Simulation summary

| formula | space group | method | K0 [GPa] |
|---|---|---|---|
| RhPd3Si2 | Pn-3m | r²SCAN | 192 |
| Mn6Ni16Si7 G-phase | - | r²SCAN | 180 |
| KNa(HNO3)4(NO3)2 | P1, No. 1 | r2SCAN+rVV10 | 14 |
| Zr3N | P6322, No. 182 | LDA | 148 |
| BeSiO3 | Ibam, No. 72 | r²SCAN | 92 |
| Pt6Al3Ge2Si | P21, No. 4 | r²SCAN | 170 |
| CoReN2 | P-6, No. 174 | r²SCAN | 259 |
| TaAlSi38C40 | Pmm2, No. 25 | r2SCAN+rVV10 | 226 |
| NiPdGe | P4/nmm, No. 129 | r²SCAN | 177 |
| SrCdB8O14 | Pm, No. 6 | r²SCAN | 143 |
| Al2Ge5O13 | P2/m, No. 10 | r2SCAN+rVV10 | 235 |
| L12 HfAl3 | - | PBEsol | 110 |
| PdPtGa | Pnma, No. 62 | r²SCAN | 178 |
| Sr4AgTa3O12 | P21/c, No. 14 | r²SCAN | 146 |
| Tl2OsO5 | P21/c, No. 14 | r²SCAN | 18 |
| AlHfTe2 | P-3m1, No. 164 | r²SCAN | 31 |
| HgCd2SeS2 | Cmc21, No. 36 | r2SCAN+rVV10 | 59 |
| La9GaSe11 | C2, No. 5 | r2SCAN+rVV10 | 68 |
| LiSr3AlAs2Se2 | P2/m | r2SCAN+rVV10 | 49 |
| NaLi2Mg6Ga3Te12 | P1 | r2SCAN+rVV10 | 22 |
| TiRh3Ir8 | P-3m1, No. 164 | r²SCAN | 336 |
| Tl4WO5 | I4, No. 79 | r²SCAN | 42 |
| Ba4Ta2Se9 | C2/c | r²SCAN | 35 |
| BaHf6N9 | R-3, No. 148 | r²SCAN | 118 |